Simulation summary

We ran PET-OMAD-S (machine-learned potential) on B substituting for Si (site 4 of 5) in SiGe (space group Cm) (1 in 15) and found that its substitution energy is 0.50 eV.
We ran GGA-PBEsol on Mg substituting for Ti (site 3 of 3) in Ti4Nb3Al9 (space group P4/mmm) (1 in 8) and found that its substitution energy is 1.13 eV.
We ran PBE+D3(BJ) on the Sb_Se defect in ordered In0.5Ga0.5Se0.5Te0.5 (space group R3m) (under -2.4% of biaxial strain in the (0001) plane (on the ordered crystal's own axes), 1 in 7) (remark: doubtful) and found that its substitution energy is 1.70 eV.
When the Sn_In defect in LiInBr2I2 (space group P2/m) (1 in 4) is calculated with SevenNet-l3i5+D3(BJ) (machine-learned potential), the substitution energy is 0.48 eV.
We ran r²SCAN on the Al_Sn defect in SnWO5 (space group Pmc21) (1 in 4) (remark: doubtful: it includes the strain energy of another functional's geometry) and found that its substitution energy is -1.84 eV.
When Pb substituting for Zr in ZrTi3N4 (space group Pm-3m) (1 in 4) is calculated with PET-OMat-S (machine-learned potential), the substitution energy is 8.76 eV.
When the Sb_Sn defect in GeSiCSn (space group P3m1) (1 in 9) is calculated with PBE+D3 (remark: doubtful: it includes the strain energy of another functional's geometry), the substitution energy is 1.26 eV.
We ran MACE-MPA-0 (machine-learned potential) on the H_O defect (site 1 of 4) in Ba3ZrSn2O9 (space group P4/mmm) (1 in 18) and found that its substitution energy is 3.41 eV.
When the As_Si defect in vanadium disilicide (VSi2) (space group P3112) (1 in 18) is calculated with GGA-PBE, the substitution energy is 0.65 eV.
We ran TPSS on the Ge_Sb defect (next to 4 Al) in GaAl5P4Sb2 (space group P1) (1 in 4) (remark: doubtful: it includes the strain energy of another functional's geometry) and found that its substitution energy is 0.35 eV.
We ran r2SCAN+rVV10 on the Ga_In defect in zinc-blende indium(III) arsenide (space group F-43m) (1 in 16) (remark: doubtful: it includes the strain energy of another functional's geometry) and found that its substitution energy is -0.04 eV.
When the Si_Al defect in MgInAlO4 (space group R3m) (1 in 4) is calculated with GGA-PBEsol, the substitution energy is 2.36 eV.